First-principles data

- gas-phase reaction Zn(iBu)Cl → ZnCl + iBu: PBE0-D3(BJ) (remark: the same calculation in ωB97M-V missed its lab check) bond dissociation energy at 298 K (as an enthalpy) 286.8 kJ mol⁻¹, reaction entropy at 298 K and 1 bar 175 J/(mol K)
- gas-phase reaction GeF3(OH) → GeF2(OH) + F: ωB97M(2)//PBE0-D3(BJ) bond dissociation energy at 298 K (as an enthalpy) 522.6 kJ mol⁻¹
- gas-phase reaction Ca(OAc)2 → Ca(OAc) + OAc: PBE0-D3(BJ) (remark: not checked against measurements) bond dissociation energy at 298 K (as an enthalpy) 527.9 kJ mol⁻¹, reaction entropy at 298 K and 1 bar 178 J/(mol K)
- the gas-phase reaction AsH2I → AsH2 + I: r2SCAN-D4//PBE0-D3(BJ) bond dissociation energy at 298 K (as an enthalpy) 197.9 kJ mol⁻¹
- gas-phase reaction HfCp(NEt2)3 → HfCp(NEt2)2 + NEt2: ωB97M-V//PBE0-D3(BJ) (remark: not checked against measurements) bond dissociation energy at 298 K (as an enthalpy) 372.7 kJ mol⁻¹, free energy change ΔG for the reaction at 298 K, 1 bar 306 kJ mol⁻¹, free energy change ΔG for the reaction at 500 K, 1 bar 261 kJ mol⁻¹, free energy change ΔG for the reaction at 700 K, 1 bar 217 kJ mol⁻¹
- gas-phase reaction InMe2(GeH3) → InMe2 + GeH3: r2SCAN-D4//PBE0-D3(BJ) (remark: not checked against measurements) bond dissociation energy at 298 K (as an enthalpy) 239.0 kJ mol⁻¹
- gas-phase reaction TaF(OH)4 → TaF(OH)3 + OH: ωB97M-V//PBE0-D3(BJ) (remark: not checked against measurements) bond dissociation energy at 298 K (as an enthalpy) 478.5 kJ mol⁻¹, free energy change ΔG for the reaction at 298 K, 1 bar 424 kJ mol⁻¹, free energy change ΔG for the reaction at 500 K, 1 bar 385 kJ mol⁻¹, free energy change ΔG for the reaction at 700 K, 1 bar 347 kJ mol⁻¹
- gas-phase reaction BCl3(NH2Me) → BCl3 + MeNH2: ωB97M-V//PBE0-D3(BJ) (remark: this method missed its lab check) bond dissociation energy at 298 K (as an enthalpy) 126.8 kJ mol⁻¹, free energy change ΔG for the reaction at 298 K, 1 bar 78 kJ mol⁻¹, free energy change ΔG for the reaction at 500 K, 1 bar 44 kJ mol⁻¹, free energy change ΔG for the reaction at 700 K, 1 bar 12 kJ mol⁻¹
- gas-phase reaction BCl2(OEt) → BCl2 + OEt: PBE0-D3(BJ) (remark: not checked against measurements) bond dissociation energy at 298 K (as an enthalpy) 542.6 kJ mol⁻¹, reaction entropy at 298 K and 1 bar 188 J/(mol K)
- gas-phase reaction TiCl4(PH3) → TiCl4 + PH3: CCSD(T)//PBE0-D3(BJ) (remark: not checked against measurements) bond dissociation energy at 298 K (as an enthalpy) 15.9 kJ mol⁻¹
- the gas-phase reaction Mo(NH2)5 → Mo(NH2)4 + NH2: PBE0-D3(BJ) (remark: not checked against measurements) bond dissociation energy at 298 K (as an enthalpy) 258.4 kJ mol⁻¹, reaction entropy at 298 K and 1 bar 139 J/(mol K)
- the gas-phase reaction GeF2(OH)2 → GeF(OH)2 + F: ωB97M-V//PBE0-D3(BJ) bond dissociation energy at 298 K (as an enthalpy) 522.4 kJ mol⁻¹, free energy change ΔG for the reaction at 298 K, 1 bar 480 kJ mol⁻¹, free energy change ΔG for the reaction at 500 K, 1 bar 451 kJ mol⁻¹, free energy change ΔG for the reaction at 700 K, 1 bar 422 kJ mol⁻¹
- gas-phase reaction Ta(NEt)(OH)3 → Ta(NEt)(OH)2 + OH: ωB97M(2)//PBE0-D3(BJ) (remark: not checked against measurements) bond dissociation energy at 298 K (as an enthalpy) 522.3 kJ mol⁻¹
- gas-phase reaction Pt(CO)3(py) → Pt(CO)3 + pyridine, py: pyridine: ωB97M(2)//PBE0-D3(BJ) (remark: not checked against measurements) bond dissociation energy at 298 K (as an enthalpy) 31.8 kJ mol⁻¹
- gas-phase reaction SnMe3(NEt2) → SnMe2(NEt2) + Me: ωB97M-V//PBE0-D3(BJ) bond dissociation energy at 298 K (as an enthalpy) 283.1 kJ mol⁻¹, free energy change ΔG for the reaction at 298 K, 1 bar 234 kJ mol⁻¹, free energy change ΔG for the reaction at 500 K, 1 bar 201 kJ mol⁻¹, free energy change ΔG for the reaction at 700 K, 1 bar 167 kJ mol⁻¹
- gas-phase reaction VCl3(OH) → VCl3 + OH: r2SCAN-D4//PBE0-D3(BJ) (remark: not checked against measurements) bond dissociation energy at 298 K (as an enthalpy) 379.2 kJ mol⁻¹
- gas-phase reaction SiH2(thf) → SiH2 + THF, thf: tetrahydrofuran: PBE0-D3(BJ) (remark: not checked against measurements) bond dissociation energy at 298 K (as an enthalpy) 100.0 kJ mol⁻¹, reaction entropy at 298 K and 1 bar 147 J/(mol K)
- gas-phase reaction TiCp2Br2 → TiCp2Br + Br: CCSD(T)//PBE0-D3(BJ) bond dissociation energy at 298 K (as an enthalpy) 262.9 kJ mol⁻¹
- the gas-phase reaction Y(dmap)3 → Y(dmap)2 + dmap, dmap: 1-dimethylamino-2-propoxo: ωB97M-V//PBE0-D3(BJ) (remark: not checked against measurements; the functionals disagree widely) bond dissociation energy at 298 K (as an enthalpy) 553.4 kJ mol⁻¹, free energy change ΔG for the reaction at 298 K, 1 bar 487 kJ mol⁻¹, free energy change ΔG for the reaction at 500 K, 1 bar 440 kJ mol⁻¹, free energy change ΔG for the reaction at 700 K, 1 bar 393 kJ mol⁻¹
- the gas-phase reaction Zn(triaz)2 → Zn(triaz) + triaz, triaz: 1,3-diisopropyltriazenido: ωB97M-V//PBE0-D3(BJ) (remark: not checked against measurements) bond dissociation energy at 298 K (as an enthalpy) 365.2 kJ mol⁻¹, free energy change ΔG for the reaction at 298 K, 1 bar 299 kJ mol⁻¹, free energy change ΔG for the reaction at 500 K, 1 bar 251 kJ mol⁻¹, free energy change ΔG for the reaction at 700 K, 1 bar 203 kJ mol⁻¹
- gas-phase reaction Mg(acac)2(OH2) → Mg(acac)2 + H2O, acac: acetylacetonato: r2SCAN-D4//PBE0-D3(BJ) (remark: not checked against measurements) bond dissociation energy at 298 K (as an enthalpy) 43.9 kJ mol⁻¹
- gas-phase reaction RuI3 → RuI2 + I: ωB97M(2)//PBE0-D3(BJ) (remark: not checked against measurements; spin-orbit coupling is treated only roughly) bond dissociation energy at 298 K (as an enthalpy) 172.5 kJ mol⁻¹
- gas-phase reaction BMe2(SiCl3) → BMe2 + SiCl3: CCSD(T)//PBE0-D3(BJ) (remark: not checked against measurements) bond dissociation energy at 298 K (as an enthalpy) 373.8 kJ mol⁻¹
- gas-phase reaction BMe2(Me-amd) → BMe2 + Me-amd, Me-amd: N,N'-dimethylacetamidinato: r2SCAN-D4//PBE0-D3(BJ) (remark: not checked against measurements) bond dissociation energy at 298 K (as an enthalpy) 462.7 kJ mol⁻¹